Calculations on monoclinic ordered InP$_{0.5}$As$_{0.5}$ (C2/m, #12) with PBEsol+D3(BJ) (remark: doubtful: it includes the strain energy of another functional's geometry) yield a formation energy of 0.0 eV atom⁻¹. With vdW-DF2, we obtain for tetragonal BaGa$_3$Pt (I4mm, #107) a V/N of 25 Å^3/atom.